C26H20N6 in P-1; r2SCAN+rVV10; electron mass (at 5° from [1−1−1]): 4.3 m_e; electron mass (at 13° from [101]): 5.7 m_e; electron mass (at 13° from [110]): 22 m_e